Computed values

ordered Bi2Te2.5Se0.5 (C2/m, no. 12)
functional: r2SCAN+rVV10
density: 7.37 g/cm³
energy above competing phases: 99 meV/atom
cohesive energy: 2.75 eV/atom
states at Fermi level: 0.04 per eV per atom

Zr26RuO54 (Fm-3m)
functional: HSE
calculated band gap: 4.0 eV